Calculated properties

- amorphous mixed oxide of indium, gallium and zinc in the atomic proportions 3:2:1, O atom (bonded to 2 In and 1 Zn; 3.15 Å from the defect) at an O vacancy holding two H (charge 0; as two H on metals; the missing O was bonded to 1 In and 2 Ga; nearest metals Ga at 2.1 Å, In at 2.1 Å, Ga at 2.4 Å, Ga at 3.2 Å and In at 3.7 Å): LAK on r2SCAN geometries (remark: such values missed their lab check; a learned potential made the glass) quadrupole coupling C_Q of ¹⁷O 4.65 MHz
- In-Zn-O in the amorphous phase (In:Zn at. ratio 1:5), O atom (bonded to 1 In and 3 Zn; 3.67 Å from the defect) at interstitial H (charge +1; as a hydroxyl; nearest metals Zn at 2.2 Å, Zn at 2.3 Å, Zn at 2.5 Å, Zn at 2.8 Å and Zn at 2.9 Å): LAK on r2SCAN geometries (remark: such values missed their lab check; a learned potential made the glass) quadrupole coupling C_Q of ¹⁷O 1.78 MHz
- amorphous mixed oxide of indium, gallium and zinc in the atomic proportions 1:3:6, O atom (bonded to 1 Ga and 2 Zn; 3.99 Å from the defect) at an O vacancy holding two H (charge 0; as two H on metals; the missing O was bonded to 1 Ga and 3 Zn; nearest metals Ga at 1.6 Å, Zn at 2.1 Å, Zn at 2.2 Å, Zn at 2.7 Å and Zn at 3.4 Å): DFT-r2SCAN (remark: such values missed their lab check; a learned potential made the glass) quadrupole coupling C_Q of ¹⁷O 5.77 MHz, field-gradient asymmetry η 0.20
- amorphous In-Ga-Zn oxide (In:Ga:Zn = 2:1:2), O atom (bonded to 1 In and 3 Zn; 2.95 Å from the defect) at interstitial H (charge -1; as H on metal; nearest metals Zn at 1.7 Å, Zn at 1.7 Å, In at 3.2 Å, In at 3.2 Å and Zn at 3.5 Å): DFT-r2SCAN (remark: such values missed their lab check; a learned potential made the glass; usually not the lowest form at this charge) quadrupole coupling C_Q of ¹⁷O 2.22 MHz, field-gradient asymmetry η 0.25
- Ga-Zn-O in the amorphous phase (Ga:Zn at. ratio 1:1), O atom (bonded to 2 Ga and 1 Zn at 1.84 to 1.99 Å) (the higher in coupling of 2 such), quenched structure 6, no defects: HSE06 on r2SCAN geometries (remark: such values missed their lab check; a learned potential made the glass) quadrupole coupling C_Q of ¹⁷O 5.41 MHz
- In-Zn-O in the amorphous phase (In:Zn at. ratio 1:2), O atom (bonded to 2 In and 1 Zn; 3.90 Å from the defect) at an O vacancy with one H 2.6 Å away (charge -1; as H on metal; the missing O was bonded to 2 In and 1 Zn; the metals nearest to the vacant site are Zn at 1.7 Å, In at 1.7 Å, In at 1.9 Å, In at 3.2 Å and Zn at 3.7 Å): DFT-r2SCAN (remark: such values missed their lab check; a learned potential made the glass; metals trap two of the electrons, and in HSE06 such forms are almost never as stable as charge +1) quadrupole coupling C_Q of ¹⁷O 3.02 MHz, field-gradient asymmetry η 0.79
- In-Ga-O in the amorphous phase (In:Ga at. ratio 2:1), O atom (bonded to 4 In at 2.10 to 2.27 Å), quenched structure 7, no defects: DFT-r2SCAN (remark: such values missed their lab check; a learned potential made the glass) quadrupole coupling C_Q of ¹⁷O 1.88 MHz, field-gradient asymmetry η 0.65
- amorphous mixed oxide of indium, gallium and zinc in the atomic proportions 1:4:1, O atom (bonded to 2 In and 1 Ga at 1.94 to 2.12 Å), quenched structure 5, no defects: HSE06 on r2SCAN geometries (remark: such values missed their lab check; a learned potential made the glass) quadrupole coupling C_Q of ¹⁷O 3.90 MHz
- amorphous In-Ga-Zn oxide (In:Ga:Zn = 2:3:1), O atom (bonded to 2 In and 2 Ga at 2.01 to 2.39 Å), defect-free, quenched sample 8: HSE06 on r2SCAN geometries (remark: such values missed their lab check; a learned potential made the glass; the sign means little, as η is near 1) quadrupole coupling C_Q of ¹⁷O 2.22 MHz
- amorphous In-Ga-Zn oxide (In:Ga:Zn = 3:1:1), O atom (bonded to 4 In; 3.60 Å from the defect) at an O vacancy with one H 2.7 Å away (charge -1; as H on metal; the missing O was bonded to 4 In; the metals nearest to the vacant site are In at 1.9 Å, In at 2.3 Å, In at 2.6 Å, In at 2.7 Å and In at 2.8 Å): LAK on r2SCAN geometries (remark: such values missed their lab check; a learned potential made the glass; it may ionize in a larger cell; metals trap two of the electrons, and in HSE06 such forms are almost never as stable as charge +1) quadrupole coupling C_Q of ¹⁷O -1.39 MHz
- InGaZnO4 (amorphous, low density, 5.53 g/cm³), O atom (bonded to 3 In and 1 Zn; 2.91 Å from the defect) at an O vacancy with one H 3.2 Å away (charge -1; as H on metal; the missing O was bonded to 3 In and 1 Ga; the metals nearest to the vacant site are Zn at 1.4 Å, In at 1.8 Å, In at 2.3 Å, Ga at 3.0 Å and Ga at 3.5 Å): LAK on r2SCAN geometries (remark: such values missed their lab check; a learned potential made the glass; metals trap two of the electrons, and in HSE06 such forms are almost never as stable as charge +1; includes a lasting rearrangement of the glass) quadrupole coupling C_Q of ¹⁷O 3.32 MHz
- In-Zn-O in the amorphous phase (In:Zn at. ratio 2:1), O atom (bonded to 2 In and 2 Zn; 2.19 Å from the defect) at interstitial H (charge -1; as a hydroxyl; nearest metals Zn at 2.5 Å, Zn at 2.6 Å, Zn at 2.6 Å, In at 2.7 Å and In at 2.8 Å): DFT-r2SCAN (remark: such values missed their lab check; a learned potential made the glass; it may ionize in a larger cell; metals trap two of the electrons, and in HSE06 such forms are almost never as stable as charge +1; the sign means little, as η is near 1) quadrupole coupling C_Q of ¹⁷O -3.02 MHz, field-gradient asymmetry η 0.92
- Ga-Zn-O in the amorphous phase (Ga:Zn at. ratio 1:2), O atom (bonded to 2 Ga and 2 Zn; 2.74 Å from the defect) at an O vacancy (charge 0; the missing O was bonded to 1 Ga and 3 Zn; nearest metals Ga at 1.4 Å, Zn at 1.6 Å, Zn at 2.2 Å, Zn at 2.3 Å and Zn at 3.2 Å): LAK on r2SCAN geometries (remark: such values missed their lab check; a learned potential made the glass) quadrupole coupling C_Q of ¹⁷O -3.28 MHz
- amorphous In-Ga-Zn oxide (In:Ga:Zn = 1:2:1), O atom (bonded to 2 Ga and 1 Zn; 3.46 Å from the defect) at interstitial H (charge +1; as a hydroxyl; nearest metals Ga at 2.4 Å, Ga at 2.5 Å, In at 2.6 Å, Ga at 2.7 Å and In at 3.0 Å): DFT-r2SCAN (remark: such values missed their lab check; a learned potential made the glass) quadrupole coupling C_Q of ¹⁷O 4.68 MHz, field-gradient asymmetry η 0.21
- amorphous mixed oxide of indium, gallium and zinc in the atomic proportions 5:1:3, O atom (bonded to 3 In and 1 Zn; 2.56 Å from the defect) at an O vacancy with one H 2.5 Å away (charge -1; as H on metal; the missing O was bonded to 2 In, 1 Ga and 1 Zn; the metals nearest to the vacant site are In at 1.8 Å, In at 1.9 Å, In at 2.7 Å, In at 3.3 Å and Ga at 3.6 Å): LAK on r2SCAN geometries (remark: such values missed their lab check; a learned potential made the glass; it may ionize in a larger cell; metals trap two of the electrons, and in HSE06 such forms are almost never as stable as charge +1) quadrupole coupling C_Q of ¹⁷O -1.46 MHz
- amorphous In-Ga-Zn oxide (In:Ga:Zn = 2:1:3), O atom (bonded to 1 In, 1 Ga and 2 Zn; 2.81 Å from the defect) at an O vacancy (charge +2; the missing O was bonded to 2 In and 1 Zn; nearest metals In at 2.3 Å, In at 2.5 Å, Zn at 2.8 Å, Ga at 2.9 Å and Ga at 3.0 Å): HSE06 on r2SCAN geometries (remark: such values missed their lab check; a learned potential made the glass) quadrupole coupling C_Q of ¹⁷O -2.88 MHz